Computed values

magnesium cobalt oxide MgCoO2 (space group P3m1)
functional: GGA-PBEsol
remark: not the ground state
maximum local spin moment: 2.489 μB

calcium iron titanium oxide CaFe2TiO6 (space group R3)
functional: PBE+U
maximum local spin moment: 4.103 μB

lithium vanadium cadmium oxide LiV4Cd3O12 (space group R-3)
functional: r²SCAN
maximum local spin moment: 0.970 μB

manganese chloride (space group P-3m1)
functional: LDA+U
remark: not the ground state
maximum local spin moment: 4.598 μB

potassium sodium manganese oxide K2Na2Mn3O6 (space group P-1)
functional: PBE+U
maximum local spin moment: 3.740 μB

ilmenite MnCoO3
functional: SCAN
maximum local spin moment: 2.560 μB

lead nickel thallium fluoride PbNi2TlF9 (space group C2/c)
functional: r²SCAN
maximum local spin moment: 1.760 μB

NaFeO2 (space group C2/m), +1% biaxial strain in the (100) plane
functional: GGA-PBE
maximum local spin moment: 3.822 μB
elastic strain energy: 1.202 meV/atom
mean biaxial stress (tension positive): 1.967 GPa
measured: unstrained NaFeO2 (β, Pna21): ordered moment 4.2 μB (for Fe, 290 K)